Calculated properties

zinc-blende ZnS, (110) surface plane, 13.3 Å film by PET-OMat-S+D3(BJ) (machine-learned potential) → E<sub>surf</sub> 0.69 J/m2
monoclinic In<sub>6</sub>As<sub>5</sub>Sb (#8), (010) surface plane, 13.1 Å film by PET-OMAD-S (machine-learned potential) → E<sub>surf</sub> 0.53 J/m2
CuO (P42/mmc), (101) surface, 7.6 Å film by GGA-PBEsol → E<sub>surf</sub> 0.75 J/m2
purple gold (AuAl<sub>2</sub>), (111) surface plane, 3.5 Å film by GGA-PBEsol → E<sub>surf</sub> 0.99 J/m2
trigonal Mo<sub>2</sub>W (#164), (11-20) surface plane, 4.5 Å film by EAM (force field) → E<sub>surf</sub> 2.30 J/m2
monoclinic HfAgRbTe<sub>3</sub> (#11), (010) surface plane, 8.3 Å film by PW91 (remark: doubtful: it includes the strain energy of another functional's geometry) → E<sub>surf</sub> 0.28 J/m2
monoclinic AlGa<sub>3</sub>P<sub>2</sub>As<sub>2</sub> (#8), (010) surface plane, 9.8 Å film by revPBE (remark: doubtful: it includes the strain energy of another functional's geometry) → E<sub>surf</sub> 0.58 J/m2
tetragonal Ag<sub>2</sub>KAsO<sub>4</sub> (#121), (100) surface plane, 14.7 Å film by r²SCAN → E<sub>surf</sub> 0.39 J/m2
B20 nickel monosilicide (#198), (001) surface plane, 4.5 Å film by GGA-PBEsol → E<sub>surf</sub> 1.19 J/m2
arsenopyrite-type RuSbS, (001) surface plane, 5.7 Å film by GGA-PBEsol → E<sub>surf</sub> 1.13 J/m2
Al4P3As (R3m), (11-20) surface, 7.9 Å film by MACE-MPA-0 (machine-learned potential) → E<sub>surf</sub> 0.76 J/m2
scheelite-type strontium molybdate(VI), (001) surface plane, 12.2 Å film by PET-OMat-S (machine-learned potential) → E<sub>surf</sub> 0.37 J/m2
tetragonal MoGeSi (#107), (110) surface plane, 11.6 Å film by PET-OMat-S (machine-learned potential) → E<sub>surf</sub> 1.67 J/m2
rhombohedral Al<sub>2</sub>O<sub>3</sub> (aluminium oxide) (#160), (11-20) surface plane, 6.0 Å film by GGA-PBEsol → E<sub>surf</sub> 1.23 J/m2 [experimental value: Al2O3 (phase not stated): mean surface energy = 0.905 J/m² (polycrystal)]
HfO2 (P42/nmc), (100) surface, 9.0 Å film by WC (remark: doubtful: it includes the strain energy of another functional's geometry) → E<sub>surf</sub> 1.77 J/m2
beta-gallium(III) nitride, (110) surface plane, 8.0 Å film by Stillinger-Weber (force field) → E<sub>surf</sub> 2.42 J/m2
Nb2Se3 (P21/m), (010) surface, 6.9 Å film by PET-OMat-S (machine-learned potential) → E<sub>surf</sub> 0.71 J/m2
cubic Fe (elemental iron) (#225), (111) surface plane, 9.8 Å film by GGA-PBEsol (remark: doubtful) → E<sub>surf</sub> 3.13 J/m2 [experimental value: Fe (bcc, Im-3m): mean surface energy = 2.1 J/m²]
FeAs4 (C2/c), (001) surface, 14.8 Å film by PET-OMat-S (machine-learned potential) → E<sub>surf</sub> 0.50 J/m2
BaNCSCl (P21/m), (010) surface, 9.3 Å film by LAK (remark: doubtful: it includes the strain energy of another functional's geometry) → E<sub>surf</sub> 0.37 J/m2
CuSe2 (Pnnm), (100) surface, 5.1 Å film by PET-OMat-S (machine-learned potential) → E<sub>surf</sub> 0.36 J/m2
monoclinic Ga<sub>2</sub>AlB<sub>3</sub>N<sub>6</sub> (#8), (010) surface plane, 12.9 Å film by GGA-PBEsol (remark: doubtful: the cells may differ in a second way, such as a distortion that only some of them made, so their differences needn't come from the stated change) → E<sub>surf</sub> 0.51 J/m2
FeNiB2 (Amm2), (010) surface, 4.3 Å film by GGA-PBEsol → E<sub>surf</sub> 3.38 J/m2
alpha-cristobalite SiO2 (P41212), (100) surface, 10.1 Å film by MACE-MPA-0 (machine-learned potential) → E<sub>surf</sub> 1.79 J/m2 [experimental value: SiO2 (amorphous): mean surface energy = 0.259 J/m² (296 K, surface in air, HF solution calorimetry)]